{"compound": "Rb2NiOs3O12", "space_group": "C2", "method": "r²SCAN", "magnitude of ms(Ni) with SOC [Bohr magnetons]": 1.39, "magnitude of ms(Os) with SOC [Bohr magnetons]": 0.15}
{"compound": "Sc(NO3)3·5H2O", "space_group": "#2", "method": "r2SCAN+rVV10 shifted to the HSE06 gap", "optical absorption edge at 1 μm⁻¹ (direct transitions only) [eV]": 5.49, "calculated excess of the optical onset over the energy gap [eV]": 0.13, "optical absorption edge at 10 μm⁻¹ (direct transitions only) [eV]": 6.64, "α_direct at λ = 589 nm [per μm]": 0.00, "ideal solar cell efficiency η (thickness L = 0.5 μm, direct absorption) [%]": 0.0}
{"compound": "Li2SrNpBr8", "space_group": "#2", "method": "r2SCAN+rVV10", "V/N [Å^3/atom]": 31.8}
{"compound": "Mg5Rh2", "space_group": "R-3m", "method": "r²SCAN", "stiffness matrix element C11 [GPa]": 138, "stiffness matrix element C12 [GPa]": 65.3, "stiffness matrix element C13 [GPa]": 30.6, "stiffness matrix element C33 [GPa]": 127, "stiffness matrix element C44 [GPa]": 38.6, "stiffness matrix element C14 [GPa]": 13.0}
{"compound": "KPb2LaCl8", "space_group": "#47", "method": "r2SCAN+rVV10", "V/N [Å^3/atom]": 28.4}
{"compound": "YRuRh2Ga4", "space_group": "#166", "system": "Ru-99 Moessbauer spectrometry", "method": "r²SCAN", "chemical isomer shift of Ru relative to ruthenium metal [mm/s]": -0.66, "eQV_zz(Ru) [mm/s]": -0.19, "Ru-site Vzz [×10²¹ V/m²]": -2.44, "quadrupole asymmetry parameter for ruthenium": 0.00}
{"compound": "K2VS2F", "space_group": "P-3m1", "method": "r²SCAN", "nearest-neighbour V–S distance [Å]": 2.49, "nearest-neighbour K–F distance [Å]": 2.65, "nearest-neighbour K–S distance [Å]": 3.10}
{"compound": "Ag6ZnAl5", "space_group": "#12", "method": "r²SCAN", "avg. Bader vol. (Ag) [Å3]": 19.7, "avg. Bader vol. (Zn) [Å3]": 14.3, "avg. Bader vol. (Al) [Å3]": 12.2}
{"compound": "C8H12N6O6", "space_group": "P21/c", "method": "r2SCAN+rVV10", "avg. Bader vol. (C) [Å3]": 6.2, "avg. Bader vol. (H) [Å3]": 2.6, "avg. Bader vol. (O) [Å3]": 16.7, "avg. Bader vol. (N) [Å3]": 16.6}
{"compound": "Fe5Cu", "space_group": "#65", "method": "r²SCAN", "V/N [Å^3/atom]": 11.8}
{"compound": "La21Fe8Si7C12", "space_group": "Fm-3m", "method": "r²SCAN", "total magnetic moment per atom [μ_B/atom]": 0.00}
{"compound": "GaSiAsSe", "space_group": "#156", "method": "r2SCAN+rVV10", "As-site Vzz [×10²¹ V/m²]": -11.2, "quadrupole asymmetry parameter for arsenic": 0.00, "absolute value of eQV_zz/h at the arsenic nucleus [MHz]": 84.5, "highest nuclear quadrupole resonance frequency of arsenic [MHz]": 42.2, "Se-site Vzz [×10²¹ V/m²]": -9.43, "quadrupole asymmetry parameter for selenium": 0.00}
{"compound": "Ga2SeS2", "space_group": "#9", "method": "r²SCAN", "conduction-band density-of-states effective mass [m_0]": 0.26, "Nc at room temperature [per cm³]": 3.4e+18, "CB1–CB2 separation [eV]": 0.40, "effective hole mass [m_0]": 1.4, "hole DOS effective mass [m_0]": 2.7, "effective DOS Nv (T = 300 K) [per cm³]": 1.1e+20}
{"compound": "CaHgSn", "space_group": "P63mc", "method": "HSE", "calculated band gap in the presence of spin-orbit coupling [eV]": 0.00}
{"compound": "EuTiO3", "space_group": "#221", "method": "r²SCAN", "enthalpy of formation [eV/atom]": -3.45}
{"compound": "Ti4NiInN2", "space_group": "#187", "method": "r²SCAN", "Ti 3d partial density of states at the Fermi level per eV per Ti atom": 0.88, "Ni 3d partial density of states at the Fermi level per eV per Ni atom": 0.51, "In 5s partial density of states at the Fermi level per eV per In atom": 0.013, "In 5p partial density of states at the Fermi level per eV per In atom": 0.085, "N 2p partial density of states at the Fermi level per eV per N atom": 0.076}